First-principles data

compound	symmetry	theory	remark	E_form [eV/atom]
triclinic Zn2Sn2AsBi2Sb	P1	SevenNet-l3i5 (machine-learned potential)	-	-0.02
Mg2Cd2SeTe3	Amm2	PET-MAD-S 1.6 (machine-learned potential)	-	-0.89
CsLiZnTe2	I-4m2	HSE06	doubtful: it includes the strain energy of another functional's geometry	-1.03
Fe2Ni3Ag	P4/mmm	MS-PBEl	doubtful: it includes the strain energy of another functional's geometry	0.06
tetragonal MgZr2Rh	P4mm	PET-MAD-S 1.6 (machine-learned potential)	-	-0.39
rhombohedral RuAg4	R-3m	rMS-RPBEl	-	0.26
cubic MgIr2In	Fm-3m	PET-OMat-S (machine-learned potential)	-	-0.25
Zr2HfTi3O2	Imm2	GGA-PBEsol	-	-1.49
rhombohedral Au2Ni3Sn2	R-3m	r²SCAN+rVV10	-	-0.07
hexagonal V2InN	P6_3/mmc	r²SCAN	-	-0.70
tetragonal TiAgCu	I4mm	BEEF-vdW	-	0.06
rhombohedral Ag5H4F	R-3m	PET-MAD-S 1.6 (machine-learned potential)	-	-0.03